Computed values

We ran AM05 on monoclinic ordered TiSi0.5Ge0.5 (Pm) (remark: doubtful: it includes the strain energy of another functional's geometry) and found that its energy of mixing from TiSi and TiGe in the Cmcm structure is 14.12 meV/atom.